Calculations on Zr4GeSi3 in Pm, No. 6 with DFT-r2SCAN yield an absorptive part of the interband relative permittivity at 0.5 eV of 63, an absorptive part of the interband relative permittivity at 0.75 eV of 50, an absorptive part of the interband relative permittivity at 1 eV of 37, an absorptive part of the interband relative permittivity at 1.25 eV of 31, an absorptive part of the interband relative permittivity at 1.5 eV of 26 and an absorptive part of the interband relative permittivity at 2 eV of 18.

Calculations on Mg6Rh5Cu intermetallic in Immm, No. 71 with DFT-r2SCAN yield an absorptive part of the interband relative permittivity at 0.5 eV of 72, an absorptive part of the interband relative permittivity at 0.75 eV of 31, an absorptive part of the interband relative permittivity at 1 eV of 21, an absorptive part of the interband relative permittivity at 1.25 eV of 20, an absorptive part of the interband relative permittivity at 1.5 eV of 21 and an absorptive part of the interband relative permittivity at 2 eV of 17.

Calculations on MnPt2Zn intermetallic in I4/mmm, No. 139 with DFT-r2SCAN yield an absorptive part of the interband relative permittivity at 3 eV of 18 and an absorptive part of the interband relative permittivity at 5 eV of 8.0.

With DFT-r2SCAN, we obtain for LaMg4Ni intermetallic in Pmma, No. 51 an absorptive part of the interband relative permittivity at 0.5 eV of 63, an absorptive part of the interband relative permittivity at 0.75 eV of 47, an absorptive part of the interband relative permittivity at 1 eV of 36, an absorptive part of the interband relative permittivity at 1.25 eV of 31, an absorptive part of the interband relative permittivity at 1.5 eV of 26 and an absorptive part of the interband relative permittivity at 2 eV of 17.

With r²SCAN+rVV10, we obtain for barium iridium gold nitride (Ba2IrAuN) in P4/mmm, No. 123 an absorptive part of the interband relative permittivity at 3 eV of 6.2 and an absorptive part of the interband relative permittivity at 5 eV of 6.1.

Calculations on Ba2Pd2SbAs in P-6m2, No. 187 with r²SCAN+rVV10 yield an absorptive part of the interband relative permittivity at 3 eV of 5.2 and an absorptive part of the interband relative permittivity at 5 eV of 6.0.

With DFT-r2SCAN, we obtain for La3Ag4In2 in C2/m an absorptive part of the interband relative permittivity at 3 eV of 7.2 and an absorptive part of the interband relative permittivity at 5 eV of 6.0.

With DFT-r2SCAN, we obtain for NbNi2Ir in P4/mmm an absorptive part of the interband relative permittivity at 3 eV of 33 and an absorptive part of the interband relative permittivity at 5 eV of 8.1.

With DFT-r2SCAN, we obtain for PtZn5 intermetallic in C2/m, No. 12 an absorptive part of the interband relative permittivity at 0.5 eV of 46, an absorptive part of the interband relative permittivity at 0.75 eV of 41, an absorptive part of the interband relative permittivity at 1 eV of 32, an absorptive part of the interband relative permittivity at 1.25 eV of 27, an absorptive part of the interband relative permittivity at 1.5 eV of 27 and an absorptive part of the interband relative permittivity at 2 eV of 22.

Calculations on WMo2Te4S2 in P3m1 with r²SCAN+rVV10 yield an absorptive part of the interband relative permittivity at 0.5 eV of 0.02, an absorptive part of the interband relative permittivity at 0.75 eV of 0.02, an absorptive part of the interband relative permittivity at 1 eV of 0.50, an absorptive part of the interband relative permittivity at 1.25 eV of 1.0, an absorptive part of the interband relative permittivity at 1.5 eV of 7.7 and an absorptive part of the interband relative permittivity at 2 eV of 15.

Calculations on La5AuGa4Al15 intermetallic in I4mm, No. 107 with DFT-r2SCAN yield an absorptive part of the interband relative permittivity at 0.5 eV of 92, an absorptive part of the interband relative permittivity at 0.75 eV of 50, an absorptive part of the interband relative permittivity at 1 eV of 43, an absorptive part of the interband relative permittivity at 1.25 eV of 37, an absorptive part of the interband relative permittivity at 1.5 eV of 30 and an absorptive part of the interband relative permittivity at 2 eV of 25.

With DFT-r2SCAN, we obtain for Sc2Ni6B in R-3m an absorptive part of the interband relative permittivity at 3 eV of 15 and an absorptive part of the interband relative permittivity at 5 eV of 8.6.

Calculations on Sc2PdAl intermetallic in Fm-3m, No. 225 with DFT-r2SCAN yield an absorptive part of the interband relative permittivity at 0.5 eV of 20, an absorptive part of the interband relative permittivity at 0.75 eV of 7.9, an absorptive part of the interband relative permittivity at 1 eV of 7.7, an absorptive part of the interband relative permittivity at 1.25 eV of 9.1, an absorptive part of the interband relative permittivity at 1.5 eV of 9.0 and an absorptive part of the interband relative permittivity at 2 eV of 8.8.

With r²SCAN+U, we obtain for barium yttrium manganese oxide (BaYMn2O5) in P4/mmm, No. 123 an absorptive part of the interband relative permittivity at 0.5 eV of 0.00, an absorptive part of the interband relative permittivity at 0.75 eV of 0.00, an absorptive part of the interband relative permittivity at 1 eV of 0.00, an absorptive part of the interband relative permittivity at 1.25 eV of 0.03, an absorptive part of the interband relative permittivity at 1.5 eV of 0.22 and an absorptive part of the interband relative permittivity at 2 eV of 0.06.

With DFT-r2SCAN, we obtain for NiIr4 intermetallic in R-3m, No. 166 an absorptive part of the interband relative permittivity at 0.5 eV of 177, an absorptive part of the interband relative permittivity at 0.75 eV of 98, an absorptive part of the interband relative permittivity at 1 eV of 62, an absorptive part of the interband relative permittivity at 1.25 eV of 45, an absorptive part of the interband relative permittivity at 1.5 eV of 39 and an absorptive part of the interband relative permittivity at 2 eV of 31.

With DFT-r2SCAN, we obtain for Cu13Ge3MoS16 in P-43n an absorptive part of the interband relative permittivity at 0.5 eV of 2.7, an absorptive part of the interband relative permittivity at 0.75 eV of 0.81, an absorptive part of the interband relative permittivity at 1 eV of 3.2, an absorptive part of the interband relative permittivity at 1.25 eV of 3.6, an absorptive part of the interband relative permittivity at 1.5 eV of 8.8 and an absorptive part of the interband relative permittivity at 2 eV of 8.2.

Calculations on lanthanum copper gallium germanide (La2Cu3GaGe4) in P-4m2, No. 115 with DFT-r2SCAN yield an absorptive part of the interband relative permittivity at 0.5 eV of 56, an absorptive part of the interband relative permittivity at 0.75 eV of 45, an absorptive part of the interband relative permittivity at 1 eV of 37, an absorptive part of the interband relative permittivity at 1.25 eV of 28, an absorptive part of the interband relative permittivity at 1.5 eV of 24 and an absorptive part of the interband relative permittivity at 2 eV of 24.

With DFT-r2SCAN, we obtain for HfTaCo intermetallic in Fmmm, No. 69 an absorptive part of the interband relative permittivity at 3 eV of 18 and an absorptive part of the interband relative permittivity at 5 eV of 8.8.

Calculations on platinum gold antimonide (PtAuSb4) in P21/c, No. 14 with DFT-r2SCAN yield an absorptive part of the interband relative permittivity at 3 eV of 22 and an absorptive part of the interband relative permittivity at 5 eV of 6.7.

Calculations on TiIr4Zn3 intermetallic in I4/mmm, No. 139 with DFT-r2SCAN yield an absorptive part of the interband relative permittivity at 0.5 eV of 29, an absorptive part of the interband relative permittivity at 0.75 eV of 13, an absorptive part of the interband relative permittivity at 1 eV of 11, an absorptive part of the interband relative permittivity at 1.25 eV of 16, an absorptive part of the interband relative permittivity at 1.5 eV of 20 and an absorptive part of the interband relative permittivity at 2 eV of 22.

Calculations on plutonium ruthenium boride (PuRu3B2) in P6/mmm, No. 191 with DFT-r2SCAN yield an absorptive part of the interband relative permittivity at 0.5 eV of 75, an absorptive part of the interband relative permittivity at 0.75 eV of 35, an absorptive part of the interband relative permittivity at 1 eV of 40, an absorptive part of the interband relative permittivity at 1.25 eV of 39, an absorptive part of the interband relative permittivity at 1.5 eV of 28 and an absorptive part of the interband relative permittivity at 2 eV of 19.

Calculations on Ca3In2Ga2 intermetallic in C2/m, No. 12 with DFT-r2SCAN yield an absorptive part of the interband relative permittivity at 0.5 eV of 24, an absorptive part of the interband relative permittivity at 0.75 eV of 23, an absorptive part of the interband relative permittivity at 1 eV of 25, an absorptive part of the interband relative permittivity at 1.25 eV of 21, an absorptive part of the interband relative permittivity at 1.5 eV of 22 and an absorptive part of the interband relative permittivity at 2 eV of 20.

Calculations on Pd6Cu5S in Immm with DFT-r2SCAN yield an absorptive part of the interband relative permittivity at 3 eV of 11 and an absorptive part of the interband relative permittivity at 5 eV of 6.1.

Calculations on MgNiAl5 in P4/mmm with DFT-r2SCAN yield an absorptive part of the interband relative permittivity at 3 eV of 16 and an absorptive part of the interband relative permittivity at 5 eV of 4.4.

Calculations on La2RuAu in P4/mmm with DFT-r2SCAN yield an absorptive part of the interband relative permittivity at 3 eV of 15 and an absorptive part of the interband relative permittivity at 5 eV of 7.3.

With DFT-r2SCAN, we obtain for YNiCuGa2 intermetallic in I-4m2, No. 119 an absorptive part of the interband relative permittivity at 0.5 eV of 65, an absorptive part of the interband relative permittivity at 0.75 eV of 35, an absorptive part of the interband relative permittivity at 1 eV of 23, an absorptive part of the interband relative permittivity at 1.25 eV of 15, an absorptive part of the interband relative permittivity at 1.5 eV of 11 and an absorptive part of the interband relative permittivity at 2 eV of 8.4.

With DFT-r2SCAN, we obtain for barium palladium zinc germanide (Ba2PdZn3Ge4) in P-4m2, No. 115 an absorptive part of the interband relative permittivity at 3 eV of 12 and an absorptive part of the interband relative permittivity at 5 eV of 7.5.

Calculations on calcium scandium hafnium arsenide (Ca4ScHf3As8) in R-3m, No. 166 with DFT-r2SCAN yield an absorptive part of the interband relative permittivity at 0.5 eV of 14, an absorptive part of the interband relative permittivity at 0.75 eV of 8.1, an absorptive part of the interband relative permittivity at 1 eV of 5.5, an absorptive part of the interband relative permittivity at 1.25 eV of 13, an absorptive part of the interband relative permittivity at 1.5 eV of 14 and an absorptive part of the interband relative permittivity at 2 eV of 14.

With DFT-r2SCAN, we obtain for RuIr2Cu intermetallic in P4/mmm, No. 123 an absorptive part of the interband relative permittivity at 0.5 eV of 132, an absorptive part of the interband relative permittivity at 0.75 eV of 84, an absorptive part of the interband relative permittivity at 1 eV of 83, an absorptive part of the interband relative permittivity at 1.25 eV of 80, an absorptive part of the interband relative permittivity at 1.5 eV of 56 and an absorptive part of the interband relative permittivity at 2 eV of 35.

With DFT-r2SCAN, we obtain for CaLa2Au3 intermetallic in P4/mmm, No. 123 an absorptive part of the interband relative permittivity at 0.5 eV of 57, an absorptive part of the interband relative permittivity at 0.75 eV of 41, an absorptive part of the interband relative permittivity at 1 eV of 30, an absorptive part of the interband relative permittivity at 1.25 eV of 19, an absorptive part of the interband relative permittivity at 1.5 eV of 14 and an absorptive part of the interband relative permittivity at 2 eV of 12.

Calculations on HfAg9 intermetallic in C2/m, No. 12 with DFT-r2SCAN yield an absorptive part of the interband relative permittivity at 3 eV of 7.9 and an absorptive part of the interband relative permittivity at 5 eV of 5.2.

Calculations on Y6SiSe2S3 in C2/m, No. 12 with DFT-r2SCAN yield an absorptive part of the interband relative permittivity at 0.5 eV of 54, an absorptive part of the interband relative permittivity at 0.75 eV of 22, an absorptive part of the interband relative permittivity at 1 eV of 8.1, an absorptive part of the interband relative permittivity at 1.25 eV of 3.8, an absorptive part of the interband relative permittivity at 1.5 eV of 2.5 and an absorptive part of the interband relative permittivity at 2 eV of 2.7.